Simulation summary

Q: What does PBE+D3(BJ) give for B5GaN5P (space group Cm)?
A: The volume is 12.0 Å³/atom.

Q: What does PBE give for a 2D form of ReSeTe?
A: The density of states within about 0.2 eV of the Fermi level is 0.811 states/eV per atom.

Q: What does PBE+D3(BJ) give for Mo4S5SeTe2 (space group P3m1) (at 3 GPa)?
A: The change in volume is -4.632 %.

Task: estimate the PBEsol result for a 2D form of BiBr6V (+3% uniaxial strain along a shortest lattice vector).
Answer: electron affinity 5.44 eV